Simulation summary

compound  symmetry  system  functional  remark  result
the reaction Al(N(CH3)2)(EtCp)* → Al(N(CH3)2)* + (EtCp)* on Al/Ni-terminated NiAl(110)  -  -  harmonic transition-state theory on RPBE//rev-vdW-DF2  no saddle was found on the path  log₁₀ of the forward rate constant kf (s⁻¹) at 200 °C 4.4; log₁₀ of the forward rate constant kf (s⁻¹) at 300 °C 6.2; log₁₀ of the forward rate constant kf (s⁻¹) at 400 °C 7.5; base-10 logarithm of the per-site reverse rate constant in s⁻¹ at 300 °C and unit coverages 10.5
zinc-blende GaAs  F-43m, No. 216  Se–Ga complex (SeAs–GaAs), charge -1, atom: Se with 4 Ga at 2.51 to 2.65 Å, part of the defect  r2SCAN meta-GGA  -  ground-state Bader charge of Se -0.74 e
ZrB2  P6/mmm  Ga on B's site, rich limits set by the pure elements or spontaneous vacancies, ignoring other compounds  RPBE on r2SCAN geometries  not checked against measurements; may not be converged with the cell's size  solution energy of Ga under Zr-rich conditions, relative to bulk Ga 1.48 eV; solution energy of Ga under B-rich conditions, relative to bulk Ga 2.98 eV
Ru  Fm-3m, No. 225  biaxial tension, εxx = εyy, σzz = 0, z ⊥ (100)  r2SCAN meta-GGA  run without spin, though a magnetic state lies lower at the highest stress; past the first instability in r2SCAN  separation r(Ru–Ru) of the neighboring atoms pulled apart most when biaxially strained by 13% 3.024 Å; separation r(Ru–Ru) of the neighboring atoms pulled apart most when biaxially strained by 14% 3.051 Å
reaction Al(hfac)Cl2* → Al(hfac)Cl* + Cl* on Al/Cu-terminated θ-CuAl2(101)  -  hfac: hexafluoroacetylacetonate  RPBE//rev-vdW-DF2  an earlier saddle may be higher  ETS relative to the gas-phase reactant 0.33 eV
AlCl₂ on η2-CuAl(001) with mixed Al/Cu termination (cell axes ordered b < c < a)  -  -  r2SCAN+rVV10//rev-vdW-DF2  the same calculation in rev-vdW-DF2 missed its lab check  formation energy referenced to solid Al and gas-phase HCl and H₂ -3.40 eV
amorphous mixed oxide of indium, gallium and zinc in the atomic proportions 1:1:2  -  O atom (bonded to 2 Ga and 1 Zn; 2.85 Å from the defect) at an O vacancy holding one H (charge -1; as H on metal; the missing O was bonded to 2 Ga and 1 Zn; nearest metals Ga at 1.5 Å, Ga at 1.7 Å, Zn at 2.1 Å, Zn at 3.2 Å and Zn at 3.4 Å)  LAK on r2SCAN geometries  such values missed their lab check; a learned potential made the glass; metals trap two of the electrons, and in HSE06 such forms are almost never as stable as charge +1  ¹⁷O quadrupolar coupling constant C_Q 5.21 MHz
amorphous oxide of In and Zn in the atomic ratio 2:1  -  O atom (bonded to 3 In and 1 Zn; 3.21 Å from the defect) at an O vacancy (charge +2; the missing O was bonded to 3 In and 1 Zn; nearest metals In at 2.3 Å, In at 2.5 Å, In at 2.6 Å, In at 2.8 Å and Zn at 2.9 Å)  r2SCAN meta-GGA  such values missed their lab check; a learned potential made the glass; includes a lasting rearrangement of the glass; the sign means little, as η is near 1  ¹⁷O quadrupolar coupling constant C_Q -2.90 MHz; electric field gradient asymmetry parameter 0.91
reaction Ir(cod)(Cp)* → Ir(cod)* + (Cp)* on Ir(111) precovered with 1.2 (Cp) per nm²  -  1.61 nm² cell, cod: 1,5-cyclooctadiene  harmonic transition-state theory on rev-vdW-DF2  this method missed its lab check on clean surfaces' barriers; any barrier to entering the layer is left out; DFT didn't follow the whole path; may be too fast, as any rise to the separated fragments isn't counted  log10(sr) at 300 °C, with sr the reactive sticking coefficient without blocking by the layer -5.6
reaction step from Al(CH₃)₃Cl* and Rh(CO)₂* to Al(CH₃)₂Cl* and Rh(CH₃)(CO)₂* on the Rh(100) facet  -  -  optB88-vdW//rev-vdW-DF2  this method puts whole depositions too far uphill  energy of reaction with all species adsorbed separately -1.01 eV
PdSi  Pnma  free-standing 0.69 nm thick (010) film, 4 atomic layers, 300 K, current along [001]  r2SCAN meta-GGA  not checked against measurements  width-normalized ballistic conductance 3.36 G₀/nm; ballistic conductance per unit cross-sectional area 0.377 ×10¹⁵ S/m²; Sharvin conductance per unit area relative to the bulk value 0.825; electrical conductivity normalized to the bulk value for the same constant relaxation time 0.574
amorphous mixed oxide of indium, gallium and zinc in the atomic proportions 2:1:3  -  Zn atom (bonded to 4 O at 1.93 to 2.07 Å), defect-free quenched configuration #3  LAK on r2SCAN geometries  such values missed their lab check; a learned potential made the glass  C_Q(⁶⁷Zn) 13.6 MHz
NiSi₂  Fm-3m, No. 225  vanadium incorporated on the Ni sublattice  optB86b-vdW on r2SCAN geometries  not checked against measurements  heat of solution of vanadium (references: bulk V and bulk Ni) 1.30 eV
2H-MoS₂  P6₃/mmc, No. 194  O–Nb complex (OS–NbMo), polytype 2H, measured unit-cell dimensions, charge q = -1  r2SCAN meta-GGA  -  avg. Bader charge (2 S sites, 4.0 Å from defect center) -0.64 e; avg. Bader charge (2 Mo sites, 4.1 Å from defect center) 1.24 e
hydroxylated (001) face of anatase-phase TiO₂ bearing 4.7 terminal OH groups per square nanometer  -  O atom (in C2H7O3Ti; bonded to C and Ti, and to Ti of the surface) of the adsorbed product of the step O-Ti(OMe)3* + H2O → O-Ti(OH)(OMe)2* + MeOH (earlier: Ti(OMe)4 monomer binds at O-H and loses OMe as MeOH), adsorption density 0.78 nm⁻²  r2SCAN ΔSCF on r2SCAN+rVV10 geometries  its lab check passed, but had no case like this; the real surface's full reconstruction is left out; the product may have lower forms  O 1s binding energy (referenced to the vacuum level of the adsorbate-free surface, calibrated to one measured line) 537.24 eV; O 1s relative binding energy (substrate line set to zero) 1.59 eV; initial-state contribution to the O 1s core-level shift relative to the substrate peak 0.53 eV; final-state relaxation term in BE(O 1s) − BE(substrate O 1s) 1.06 eV
slab model of the orthorhombic Pca21 Hf₀.₅Zr₀.₅O₂ (001) surface (free-standing, 6 cation layers)  -  P ∥ c, Hf/Zr layer-ordered, 1×2 supercell, passivated by 2 OH⁻ on the +P face and 2 H⁺ on the −P face, 1 Mg_Hf + 1 V_O per 53 Å², dopants in the central layers  r2SCAN+rVV10  not checked against measurements; the doped film is only metastable  ⟨ECoN⟩ of Mg 5.5; average length of the bonds formed by magnesium 2.064 Å; mean QTAIM charge of Mg 1.69 e; minimum distance between Mg and the oxygen vacancy 3.24 Å; change in bond vectors far from the dopant atoms (mean) 0.09 Å
SnO2 (P42/mnm) with Mn on 4.17% of the Sn sites (1.1×10²¹ cm⁻³)  -  periodic array of neutral dopants, at the undoped r2SCAN lattice, no spin-orbit coupling  TASK on r2SCAN geometries  not checked against measurements  fraction of the conduction band edge state on manganese 1.0 %; CBM spin splitting (minority − majority) -0.001 eV
the gas-phase reaction ZnCl2(NH3) → ZnCl2 + NH3  -  -  a collision-limit estimate on CCSD(T)//PBE0-D3(BJ)  not checked against measurements  log10 k∞ (s⁻¹), upper bound, 300 °C 7.7
LiNbO3-type LiTaO₃  -  Co incorporated on the Ta sublattice (CoTa)  r2SCAN with HSE06 band edges  less sure for a partly filled d or f shell; a charge may not be stable; the host's gap is unsure; this method missed its lab check  charge-state transition level (+/0) referenced to the VBM 1.42 eV; charge-state transition level (+/0) under the CBM 4.02 eV; charge-state transition level (0/-) referenced to the VBM 1.61 eV; charge-state transition level (0/-) under the CBM 3.83 eV
gaseous SnH(OH)2  -  name: hydridodihydroxotin  binary-encounter-Bethe (BEB) theory on Hartree-Fock orbitals with an ωB97M-V threshold  this method missed its lab check  maximum total EI cross section 7.45 Å²
interstitial hydrogen in amorphous tin zinc oxide (Sn:Zn = 1:1)  -  sample #1 (155 atoms), Fermi level at the CBM, relative to ½H₂  HISS  a learned potential made the glass; the activation energy is too high, to judge by measurements on In-Ga-Zn oxides  sum of the lowest formation energy and the long-range migration barrier, charge +1 0.49 eV
amorphous SiO₂ with 4.1 OH/nm²  -  band of the bend of OH bonded to Si (mixed with the Si-O stretch of OH bonded to Si; the lower in wavenumber of 2 such; one mode per cell) at the reacting site before the step O-SiHCl2* + H2O → O-SiHCl(OH)* + HCl (earlier: SiHCl3 binds at O-H and loses Cl as HCl), in-plane cell area of 1.5 nm²  DFT (PBEsol)  such values missed their lab check in r2SCAN+rVV10; one small patch, and a learned potential made the glass  harmonic wavenumber 992 cm-1
amorphous oxide of Ga and Zn in the atomic ratio 2:1  -  Zn atom (bonded to 4 O; 3.37 Å from the defect) at an O vacancy holding one H (charge -1; as H on metal; the missing O was bonded to 2 Ga and 1 Zn; nearest metals Ga at 1.6 Å, Zn at 1.8 Å, Ga at 3.1 Å, Zn at 3.4 Å and Ga at 3.5 Å)  r2SCAN meta-GGA  such values missed their lab check; a learned potential made the glass; metals trap two of the electrons  C_Q(⁶⁷Zn) 30.0 MHz; electric field gradient asymmetry parameter 0.18
bilayer of boron phosphide on MoSSe (Se-Mo-S from the bottom) with its upper layer shifted 7/12 of the cell's long diagonal from AbA Ab stacking  -  sites lettered from the bottom, anions in capitals, strained to a common lattice, AbA Bc is at 1/3  r2SCAN+rVV10  not checked against measurements  stacking energy relative to AbA Bc 32.39 meV per unit cell; vertical distance between the nearest atomic planes of adjacent layers 3.578 Å; Δφ (electrostatic potential in vacuum, above minus below) -564.4 mV
initially unpassivated, dimerized diamond (100) in the symmetric (2×1) structure, after adsorbing 4.0 chlorine atoms per nm²  -  surface area of 1.01 nm² per cell  rev-vdW-DF2//r2SCAN+rVV10  r2SCAN+rVV10 missed its lab check on level shifts; r2SCAN+rVV10's magnetism here may be an artefact  modification-induced vacuum level shift, measured against the potential deep inside the slab 0.01 eV
transition state of the gas-phase protolysis Ir(cod)Cp + CH3OH → Ir(CH3O)(cod) + CpH  -  singlet path; cod: 1,5-cyclooctadiene  ωB97X-D3(BJ)  -  interatomic distance R(H-C) of the incipient bond 1.28 Å; Mayer bond order of the forming H-C bond 0.61
ordered Mg₀.₅Zn₀.₅O  Pmc2₁, No. 26  Br incorporated on the O sublattice (BrO), chemically ordered alloy, host site 2a with 2 Mg/2 Zn coordination, d_avg = 1.98 Å, Δμ = 0 relative to the pure elements  rev-vdW-DF2 with HSE06 band edges  not converged with the cell's size; not checked against measurements  defect formation energy at mid-gap 2.45 eV; favoured charge state with the Fermi energy at the middle of the band gap 1 e
amorphous SiO2 on amorphous InGaZnO4  -  Ga atom (bonded to 4 O at 1.81 to 2.00 Å; 2.6 Å from the defect's centre; 4.6 Å into the amorphous InGaZnO4 from the interface) at a Ga vacancy with added 2 H (charge +1; 2.1 Å into the amorphous InGaZnO4 from the interface) in a stack  r2SCAN ΔSCF on HSE06 geometries  atoms' shifts narrowly missed their lab check; one small model of the interface; includes a wider rearrangement of the stack; an unsure alignment; atoms move off their sites  change in the same atom's Ga 2p binding energy on introducing the defect 0.90 eV
vacant O site near the boundary between HfO₂/SiO₂ and a Si₀.₇₅Ge₀.₂₅(001) layer constrained to the in-plane Si lattice constant  -  2.6 Å into the amorphous SiO2 from interface 1, the upper (001) face of Si0.75Ge0.25 against SiO2, total charge 0, reaction: among the atoms of Si-Si + a free H atom, a step that breaks Si-H and forms Si-Si and Si-H  r2SCAN meta-GGA  one path at one site in one model; a more direct path may be much lower; the start was held apart, and is no minimum; only H's modes are counted, with one too many at the saddle; not checked against measurements  zero-point energy contribution to the forward reaction barrier for hydrogen (¹H) -0.035 eV; ΔZPE of the forward barrier for D -0.025 eV; zero-point energy correction to the reverse barrier for hydrogen -0.032 eV; ΔZPE of the reverse barrier with deuterium -0.023 eV; reaction-energy shift from zero-point motion for ¹H -0.003 eV; difference in zero-point energy between products and reactants, with deuterium -0.002 eV
reaction TaCp2* + H* → Ta(Cp)* + CpH* on Si-terminated TaSi2(10-12)  -  -  rev-vdW-DF2  the saddle is only one stage's, and another may be higher; the barrier may be far too high, as the path may not begin at the reactant's lowest pose; DFT didn't follow the whole path  tantalum-carbon distance in the activated complex (bond being broken) 2.31 Å; C-H separation at the saddle point for the nascent bond 1.76 Å; absolute value of the transition-state imaginary frequency, frozen slab 531 cm-1; total net Bader charge of the adsorbed species in the TS geometry -0.42 e; ZPVE correction to the forward barrier height -0.09 eV
Cr solute atom at the [1-10]-axis Σ3 symmetric tilt CSL boundary on the (111) plane of bcc Mo  -  lowest-energy site, one solute atom per 0.69 nm²  r2SCAN meta-GGA  -  r_min(Cr–Mo) measured from the solute 2.37 Å; Q_Bader(Cr solute) 0.04 e; atomic magnetic moment of the Cr solute, Hirshfeld partitioning 0.00 Bohr magnetons; chromium solute atomic volume from Voronoi analysis 14.2 Å^3
hydroxylated β-Ga2O3(010), with 5.8 terminal OH and 5.8 bridging OH per nm²  -  C atom (in C4H10GaO; bonded to 3 H and C; one of 2 alike) of the adsorbed product of the step O-GaEt2* + N2O → O-GaEt(OEt)* + N2 (earlier: GaEt3 binds at O-H and loses Et as C2H6), coverage 0.73 per nm²  PBEsol ΔSCF on r2SCAN+rVV10 geometries  not checked against measurements; the product may have lower forms  C 1s CLS (zero at C attached to 3 H and C in gas-phase Et3Ga) -0.33 eV